| compound | observed | theory | remark | result |
|---|---|---|---|---|
| fcc Pt (111)/trigonal Co2AlSi2 (0001), fit 4 | - | r2SCAN+rVV10 | - | work of separation (WoS) 4.43 J/m^2; d_min (film–substrate) 2.23 Å; work function difference (Pt minus Co2AlSi2) 0.668 eV |
| delafossite PtCoO2 (01-12)/tetragonal Ta2B (101) | - | r2SCAN+rVV10 | - | work of separation (WoS) 3.63 J/m^2; d_min (film–substrate) 1.96 Å; work function difference (PtCoO2 minus Ta2B) 1.32 eV |
| monoclinic TaSb2 (001)/rhombohedral RbNdS2 (0001) | - | r2SCAN+rVV10 | this method failed a lab check: work of separation | work of separation (WoS) 0.273 J/m^2 |
| CsCl-type PrHg (100)/tetragonal InGaAs2 (001) [zincblende (100)] | - | r2SCAN+rVV10 | this method failed a lab check: work of separation | work of separation (WoS) 2.19 J/m^2 |
| Cu3Ir gate on a-ZrO2 | - | r2SCAN | a learned potential made the glass | work function of the separated electrode 4.26 eV; work of separation W_sep without relaxation 1.37 J/m^2 |
| vertical Mg(OH)2/SnS2 heterostructure of monolayers | - | HSE06 with r2SCAN's spin-orbit shift | unreliable, as it has next to no gap | calculated band gap of SnS2 2.46 eV; calculated band gap of Mg(OH)2 4.69 eV |
| P42/nmc ZrO2(001) on Fd-3m Si(100), fit 2 | the interface of Si with ZrO2: valence band offset = 3 eV (Si's edge is the higher, ultrathin film on Si, X-ray photoemission), conduction band offset = 1.76 eV (in size, XPS) | r2SCAN+rVV10 with HSE06 band edges | - | barrier height for holes going from ZrO2 to Si -4.18 eV; barrier height for electrons going from Si to ZrO2 0.397 eV |
| PtSe2 on GaSe | - | HSE06 with r2SCAN's spin-orbit shift | - | calculated band gap of GaSe 2.98 eV; calculated band gap of PtSe2 1.74 eV |